First-principles data

RPBE//r2SCAN+rVV10 gives pinacolborane adsorbed on clean (110) facet of W (1.13 nm² supercell) (remark: not checked against measurements) a molecular adsorption energy, E(surface + molecule) − E(surface) − E(molecule) of -0.39 eV.
HSE06-D3(BJ)//r2SCAN+rVV10 predicts that H2 adsorbed on noncrystalline Al2O3 having OH at an areal density of 7.2 per nm², plus the surface species produced by O-H* + Ru(PhEt)(Et-chd) → O-Ru(PhEt)(Et-chd·H)* (1.11 nm² supercell) (remark: not checked against measurements; one patch of a glass that a learned potential made; the slab has a lower form) has a molecular adsorption energy, E(surface + molecule) − E(surface) − E(molecule) of -0.13 eV.
HSE06-D3(BJ)//r2SCAN+rVV10 gives MoCl5 adsorbed on a full inhibitor layer of (dimethylamino)trimethylsilane (bound by SiMe3(NMe2) + H* → SiC3H9* + C2H7N; 3.0 per nm²) on hydroxylated monoclinic ZrO2(-111) facet bearing 4.5 bridging OH groups per square nanometer (1.33 nm² supercell) (remark: not checked against measurements) a molecular adsorption energy, E(surface + molecule) − E(surface) − E(molecule) of -0.55 eV.
rev-vdW-DF2//r2SCAN+rVV10 predicts that bis(cyclopentadienyl)ruthenium adsorbed on methylated amorphous SiO2 with 2.8 Si-CH3/nm² and 1.4 OH/nm² (model of SiOCH) (1.45 nm² supercell) (remark: not checked against measurements; one patch of a glass that a learned potential made; the slab may have a lower form) has a molecular adsorption energy, E(surface + molecule) − E(surface) − E(molecule) of -0.66 eV.
rev-vdW-DF2//r2SCAN+rVV10 predicts that dichlorobis(cyclopentadienyl)hafnium adsorbed on bare C54-phase TiSi2(001) (1.57 nm² supercell) (remark: not checked against measurements; the adsorbed molecule has a nearly broken bond; the slab has a lower form) has a molecular adsorption energy, E(surface + molecule) − E(surface) − E(molecule) of -2.32 eV.
rev-vdW-DF2//r2SCAN+rVV10 predicts that tricarbonyl(trimethylenemethane)ruthenium adsorbed on a full inhibitor layer of ethanol (bound by EtOH → C2H5O* + ½ H2; 6.7 per nm²) on clean TiN (100) facet (1.78 nm² supercell) (remark: not checked against measurements; its electronic state is in doubt) has a molecular adsorption energy, E(surface + molecule) − E(surface) − E(molecule) of -0.35 eV.
rev-vdW-DF2//r2SCAN+rVV10 gives tetrakis(dimethylamido)hafnium adsorbed on a full inhibitor layer of butylphosphonic acid (bound by BuPO3H2 + H* → PC4H10O3* + H2; 5.1 per nm²) on H-passivated Si(100)-2×1 with each dimer atom bonded to one H (1.18 nm² supercell) (remark: not checked against measurements) a molecular adsorption energy, E(surface + molecule) − E(surface) − E(molecule) of -0.61 eV.
rev-vdW-DF2//r2SCAN+rVV10 predicts that HfCl4 adsorbed on a full inhibitor layer of bis(dimethylamino)dimethylsilane (bound by SiMe2(NMe2)2 → SiC6H17N2* + ½ H2; 1.9 per nm²), less one molecule per cell, on bare Ru(0001) (1.57 nm² cell) (remark: not checked against measurements) has a molecular adsorption energy, E(surface + molecule) − E(surface) − E(molecule) of -2.64 eV.
optB88-vdW//r2SCAN+rVV10 gives HfCl4 adsorbed on a full inhibitor layer of CF3COOH (bound by CF3COOH → C2O2F3* + ½ H2; 6.1 per nm²) on clean (111) facet of Cu (1.48 nm² supercell) (remark: not checked against measurements) a molecular adsorption energy, E(surface + molecule) − E(surface) − E(molecule) of -0.49 eV.
r2SCAN+rVV10 gives (cyclopentadienyl)tris(dimethylamido)hafnium adsorbed on a full inhibitor layer of butanethiol (bound by BuSH + OH* → C4H9S* + H2O; 3.3 per nm²) on a-HfO2 with an OH site density of 6.7 sites/nm² (1.19 nm² supercell) (remark: not checked against measurements; one patch of a glass that a learned potential made) a molecular adsorption energy, E(surface + molecule) − E(surface) − E(molecule) of -0.84 eV.
rev-vdW-DF2//r2SCAN+rVV10 predicts that H2O adsorbed on a full inhibitor layer of (dimethylamino)trimethylsilane (bound by SiMe3(NMe2) + H* → SiC3H9* + C2H7N; 2.7 per nm²) on amorphous MoO3 slab with a surface OH density of 4.1 per nm², modeling the native oxide on molybdenum (1.46 nm² supercell) (remark: r2SCAN+rVV10 missed its lab check on layers' densities and losses; one patch of a glass that a learned potential made) has a molecular adsorption energy, E(surface + molecule) − E(surface) − E(molecule) of -0.34 eV.
optB88-vdW//r2SCAN+rVV10 gives Mo(CO)6 adsorbed on β-Si3N4(0001) surface terminated with 6.0 Si-H and 6.0 NH groups per nm² (1.50 nm² supercell) (remark: not checked against measurements) a molecular adsorption energy, E(surface + molecule) − E(surface) − E(molecule) of -0.57 eV.
r2SCAN+rVV10 predicts that tetrakis(dimethylamido)molybdenum adsorbed on a full inhibitor layer of aniline (bound by aniline → C6H6N* + ½ H2; 2.6 per nm²) on bare Mo(110) (1.54 nm² cell) (remark: not checked against measurements) has a molecular adsorption energy, E(surface + molecule) − E(surface) − E(molecule) of -0.76 eV.
HSE06-D3(BJ)//r2SCAN+rVV10 gives (dimethylamino)trimethylsilane adsorbed on a-TiO2 with an OH site density of 4.1 sites/nm² (1.46 nm² supercell) (remark: not checked against measurements; one patch of a glass that a learned potential made) a molecular adsorption energy, E(surface + molecule) − E(surface) − E(molecule) of -1.28 eV.
RPBE//r2SCAN+rVV10 gives bis(dimethylamino)dimethylsilane adsorbed on clean (0001) facet of Co (0.84 nm² supercell) (remark: not checked against measurements; crowded by its periodic images) a molecular adsorption energy, E(surface + molecule) − E(surface) − E(molecule) of 1.05 eV.
rev-vdW-DF2//r2SCAN+rVV10 gives pyridine adsorbed on disordered RuO2 layer on Ru(0001), with 3.8 OH per nm² (a model of ruthenium's native oxide) (1.57 nm² cell) (remark: not checked against measurements; includes a rearrangement of the surface; its electronic state is in doubt; one patch of a glass that a learned potential made) a molecular adsorption energy, E(surface + molecule) − E(surface) − E(molecule) of -1.36 eV.